DFT results

| formula | symmetry | system | theory | remark | surface formation energy [J/m²] |
|---|---|---|---|---|---|
| (010) Cu₅TaO₆ surface | C2/m | - | r²SCAN+U+rVV10 | - | 0.8 |
| (01-12) Y₂(SO₄)₃ surface | R-3c | - | DFT-r2SCAN | - | 0.5 |
| (01-12) CuRuO₂ surface | R-3m | - | DFT (LDA) | - | 1.1 |
| Pb7PtTi16O40 | Amm2 | (011) surface | DFT-r2SCAN | - | 0.5 |
| (100) Ti₄N₃ surface | I4/mmm | - | DFT-r2SCAN | - | 1.6 |
| (511) Cu₂Ga₄O₇ surface | C2/m | - | r²SCAN+U | - | 1.1 |
| (0001) Nb₆Si₂O₁₁ surface | R-3m | - | DFT-r2SCAN | - | 1.0 |
| (10-10) Ca₂Th₃Ge₃C surface | P6₃/mcm | - | DFT-r2SCAN | - | 1.1 |
| (102) Cs₂CuPdI₅ surface | P4/mmm | - | DFT-r2SCAN | perhaps lowered by a distortion | 0.1 |
| (10-10) Zr₄SnC₃ surface | P6₃/mmc | - | DFT-r2SCAN | - | 1.9 |
| (10-16) PtHfS₄ surface | P-3m1 | - | r²SCAN+rVV10 | - | 0.7 |
| (110) Fe₂CoRhPd surface | I4mm | - | DFT-r2SCAN | - | 2.1 |
| Ta10C9 | C2/m | (011) surface | DFT-r2SCAN | - | 3.1 |
| (111) Ta₂NiRh₂Ir₃ surface | P-4m2 | spin-restricted | DFT-r2SCAN | - | 3.0 |
| (112) NbAs surface | I4₁md | - | r²SCAN+rVV10 | - | 2.2 |
| (112) Ca₇PbCu₈O₁₆ surface | P4/mmm | - | DFT-r2SCAN | - | 1.2 |
| (100) Li₂CaMgAl₂N₄ surface | P-1 | - | DFT-r2SCAN | - | 1.4 |
| LiYTe2 | R-3m | (0001) surface, another cut | DFT-r2SCAN | may be polar | 0.7 |
| (001) Y₂HfS₅ surface | Pnma | - | r²SCAN+rVV10 | - | 0.7 |
| Sr5Bi3 | P63/mcm | (10-12) surface | r²SCAN+rVV10 | - | 0.6 |
| (102) FeAu surface | P4/nmm | - | DFT-r2SCAN | - | 1.5 |
| Zr3Ga2N2 | R-3m | (0001) surface | DFT-r2SCAN | - | 0.8 |
| (001) P₂O₃ surface | P-1 | - | r²SCAN+rVV10 | - | 0.1 |
| (101) Zn₄PSe₂I surface | I-42m | - | DFT-r2SCAN | may be polar | 0.5 |